Computed values

Be2SnSiP4 in I-4
functional: MACE-MPA-0 (machine-learned potential)
elastic constant C44: 61.63 GPa
νH: 0.248
polycrystalline P-wave velocity: 6.540 km s⁻¹
speed of sound (shear waves, polycrystal): 3.786 km s⁻¹
elastic-constant Debye temperature TD: 474.4 K

GaIrHfMg in #216
functional: DFT-HSE06
elastic constant C44: 115.4 GPa
νH: 0.332

PdCa2H4 in #139
functional: MACE-MPA-0 (machine-learned potential)
elastic constant C44: 17.61 GPa
νH: 0.261
polycrystalline P-wave velocity: 4.702 km s⁻¹
speed of sound (shear waves, polycrystal): 2.675 km s⁻¹
elastic-constant Debye temperature TD: 379.5 K

MgZrIrGa in F-43m
functional: DFT (LDA)
elastic constant C44: 103.8 GPa
νH: 0.348

Ga4PBi3 in #160
functional: PET-MAD-S 1.6 (machine-learned potential)
elastic constant C44: 26.73 GPa
νH: 0.254
polycrystalline P-wave velocity: 3.553 km s⁻¹
speed of sound (shear waves, polycrystal): 2.040 km s⁻¹
elastic-constant Debye temperature TD: 219.5 K

AlMn2Ge in #107
functional: PET-OMat-S (machine-learned potential)
elastic constant C44: 66.92 GPa
νH: 0.249
polycrystalline P-wave velocity: 6.167 km s⁻¹
speed of sound (shear waves, polycrystal): 3.563 km s⁻¹
elastic-constant Debye temperature TD: 491.9 K

AlWMo2 in #225
functional: DFT-PBEsol
elastic constant C44: 121.1 GPa
direction-averaged Drude plasma frequency: 5.852 eV
(ρλ)_avg over directions: 7.435 10⁻¹⁶ Ω m²
νH: 0.356
polycrystalline P-wave velocity: 5.563 km s⁻¹
speed of sound (shear waves, polycrystal): 2.632 km s⁻¹

Ni2PdHfGe2 in #99
functional: PET-OMat-S (machine-learned potential)
elastic constant C44: 33.60 GPa
νH: 0.384
polycrystalline P-wave velocity: 4.464 km s⁻¹
speed of sound (shear waves, polycrystal): 1.938 km s⁻¹
elastic-constant Debye temperature TD: 264.8 K

YSc4N5 in #87
functional: PET-OMAD-S (machine-learned potential)
elastic constant C44: 146.7 GPa
νH: 0.191
polycrystalline P-wave velocity: 9.024 km s⁻¹
speed of sound (shear waves, polycrystal): 5.578 km s⁻¹
elastic-constant Debye temperature TD: 804.5 K

PtLaSb in #186
functional: MACE-MPA-0 (machine-learned potential)
elastic constant C44: 36.91 GPa
νH: 0.326
polycrystalline P-wave velocity: 3.635 km s⁻¹
speed of sound (shear waves, polycrystal): 1.847 km s⁻¹
elastic-constant Debye temperature TD: 208.0 K

InNi2Y in #194
functional: SevenNet-0 (machine-learned potential)
elastic constant C44: 33.31 GPa
νH: 0.373
polycrystalline P-wave velocity: 4.287 km s⁻¹
speed of sound (shear waves, polycrystal): 1.927 km s⁻¹
elastic-constant Debye temperature TD: 247.0 K

Cd7HgS8 in P3m1
functional: Stillinger-Weber (force field)
elastic constant C44: 36.06 GPa
νH: 0.239
polycrystalline P-wave velocity: 4.688 km s⁻¹
speed of sound (shear waves, polycrystal): 2.745 km s⁻¹
elastic-constant Debye temperature TD: 310.4 K

ZrRuAl in P-62m
functional: PET-OMat-S (machine-learned potential)
elastic constant C44: 71.67 GPa
νH: 0.346
polycrystalline P-wave velocity: 5.524 km s⁻¹
speed of sound (shear waves, polycrystal): 2.683 km s⁻¹
elastic-constant Debye temperature TD: 347.8 K

MnCd3Se4 in P-42m
functional: DFT-PBEsol
elastic constant C44: 21.22 GPa
highest Gamma-point phonon wavenumber of the calculated cell: 229.0 cm^-1
maximum site-projected spin moment: 4.196 μ_B
νH: 0.371
polycrystalline P-wave velocity: 3.651 km s⁻¹
speed of sound (shear waves, polycrystal): 1.651 km s⁻¹

ZnCu2Au in #123
functional: PET-OMAD-S (machine-learned potential)
elastic constant C44: 64.99 GPa
νH: 0.350
polycrystalline P-wave velocity: 4.088 km s⁻¹
speed of sound (shear waves, polycrystal): 1.964 km s⁻¹
elastic-constant Debye temperature TD: 277.8 K

NiCoIr2 in #119
functional: PET-OMat-S (machine-learned potential)
elastic constant C44: 159.5 GPa
νH: 0.274
polycrystalline P-wave velocity: 4.977 km s⁻¹
speed of sound (shear waves, polycrystal): 2.775 km s⁻¹
elastic-constant Debye temperature TD: 394.9 K

InPdTiLi in #216
functional: DFT-PBEsol
elastic constant C44: 89.75 GPa
νH: 0.286
polycrystalline P-wave velocity: 5.154 km s⁻¹
speed of sound (shear waves, polycrystal): 2.823 km s⁻¹
elastic-constant Debye temperature TD: 375.8 K

NbRuPtAl in I-4m2
functional: SevenNet-l3i5 (machine-learned potential)
elastic constant C44: 54.43 GPa
νH: 0.406

SiGe8C in #160
functional: PET-OMAD-S (machine-learned potential)
elastic constant C44: 38.95 GPa
νH: 0.264
Vickers hardness HV from an empirical formula: 6.432 GPa
polycrystalline P-wave velocity: 5.097 km s⁻¹
speed of sound (shear waves, polycrystal): 2.888 km s⁻¹
elastic-constant Debye temperature TD: 351.1 K

K2ZnGeO4 in I-4
functional: SevenNet-l3i5 (machine-learned potential)
elastic constant C44: 33.48 GPa
νH: 0.321
polycrystalline P-wave velocity: 4.919 km s⁻¹
speed of sound (shear waves, polycrystal): 2.525 km s⁻¹
elastic-constant Debye temperature TD: 334.6 K

Al3CoPt2 in #123
functional: PET-OMat-S (machine-learned potential)
elastic constant C44: 77.39 GPa
νH: 0.379
polycrystalline P-wave velocity: 4.755 km s⁻¹
speed of sound (shear waves, polycrystal): 2.100 km s⁻¹
elastic-constant Debye temperature TD: 295.2 K

TaZrWMo in P4mm
functional: PET-OMat-S (machine-learned potential)
elastic constant C44: 28.31 GPa
νH: 0.402
polycrystalline P-wave velocity: 4.237 km s⁻¹
speed of sound (shear waves, polycrystal): 1.719 km s⁻¹
elastic-constant Debye temperature TD: 221.8 K

Be2CdZnSe4 in R3m
functional: PET-MAD-S 1.6 (machine-learned potential)
elastic constant C44: 28.40 GPa
νH: 0.277
polycrystalline P-wave velocity: 4.556 km s⁻¹
speed of sound (shear waves, polycrystal): 2.530 km s⁻¹
elastic-constant Debye temperature TD: 302.8 K

GaZnMg in #194
functional: PET-OMat-S (machine-learned potential)
elastic constant C44: 9.97 GPa
νH: 0.371
polycrystalline P-wave velocity: 3.703 km s⁻¹
speed of sound (shear waves, polycrystal): 1.678 km s⁻¹
elastic-constant Debye temperature TD: 214.6 K